We ran r2SCAN+rVV10 on As1 Ba4 P2 (I4̄2d, No. 122) and found that its average Ba Bader charge is 1.28 e, its average As Bader charge is -1.66 e and its average P Bader charge is -1.72 e. We ran r2SCAN on Nb2Ge (I4/mmm) and found that its average Nb Bader charge is 0.69 e and its average Ge Bader charge is -1.39 e. We ran r2SCAN+rVV10 on C₂₄H₃₆N₂O₆S₂ (P1̄, No. 2) and found that its average C Bader charge is 0.00 e, its average H Bader charge is 0.11 e, its average O Bader charge is -1.41 e, its average N Bader charge is -1.15 e and its average S Bader charge is 3.41 e. We ran r2SCAN+rVV10 on Br6 Li1 Rb2 Ru1 (C2/m, No. 12) and found that its average Rb Bader charge is 0.87 e, its average Li Bader charge is 0.90 e, its average Ru Bader charge is 0.92 e and its average Br Bader charge is -0.59 e. When Se1 Te2 Zn3 (Cc, No. 9) is calculated with r2SCAN+rVV10, the average Zn Bader charge is 0.67 e, the average Te Bader charge is -0.60 e and the average Se Bader charge is -0.82 e. We ran r2SCAN on Fe9 Ga8 Sc2 (R3̄m, No. 166) and found that its average Sc Bader charge is 1.53 e, its average Fe Bader charge is -0.17 e and its average Ga Bader charge is -0.19 e. When ordered Ba₀.₇₅Ca₀.₂₅Zn (P4/mmm, No. 123) is calculated with r2SCAN, the average Ba Bader charge is 1.03 e, the average Ca Bader charge is 1.29 e and the average Zn Bader charge is -1.10 e. We ran r2SCAN on Ti4Mo3Cu (Pmmm) and found that its average Ti Bader charge is 1.12 e, its average Mo Bader charge is -1.12 e and its average Cu Bader charge is -1.13 e.